{"formula": "Si occupying Mo sites at the coincidence-lattice interface of tetragonal MoSi2(110) against Ti-terminated TiN(111)", "case": "one antisite atom per 0.71 nm², matched at 4:9 surface cells, rotated by 0.1°, TiN strained by 0.9% and 0.6%", "xc": "r2SCAN", "remark": "not checked against measurements; an idealized interface, with no sites tried inside the TiN; the conductor would break within itself first", "free-surface segregation energy from a substitutional site in bulk MoSi2 (negative if bound) (antisite atom on the TiN fracture surface) [eV]": -4.38}